Simulation summary

crystal & symmetry & method & result \\
\hline
Rh2NbSi & P4/mmm & r2SCAN & CIELAB lightness 77; colour parameter a* 3; colour coordinate b* 2; metric chroma C*ab 4 \\
Ca2GaN & Cmcm & r2SCAN & magnitude of CQ(N) 0.398 MHz; highest nuclear quadrupole resonance frequency of nitrogen 0.315 MHz \\
GeNb14W & Cmmm & r2SCAN & density of states at the Fermi level 1.01 per eV per atom \\
Ba3GeS5 & Pnma & r²SCAN+rVV10 shifted to the HSE06 gap & n(0) 2.23; ion-clamped dielectric constant 4.99; n(589 nm) 2.33; Δn(λ → ∞) 0.036; optical anisotropy Δn (589 nm) 0.048; Abbe number Vd 17 \\